Computed values

At the HISS level, V_O–Cl complex near the a-SiO₂/a-InGaZnO₄ interface, model 2 (0.4 Å into the amorphous SiO2 from interface 1) (remark: one site in one model; shallow levels aren't counted; includes a wider rearrangement of the stack) shows a stable charge across the gap of amorphous InGaZnO4 of 1 e.
According to HSE06, Sn_Ga with added H near the a-HfO₂/a-InGaZnO₄ interface (6.2 Å into the amorphous InGaZnO4 from interface 1) (remark: one site in one model; shallow levels aren't counted) has a stable charge across the gap of amorphous InGaZnO4 of 2 e.
According to HISS, an O vacancy with added F near the interface of amorphous Al2O3 on amorphous InGaZnO4 (0.2 Å into the amorphous InGaZnO4 from interface 1) (remark: one site in one model; shallow levels aren't counted) has a stable charge across the gap of amorphous InGaZnO4 of 1 e.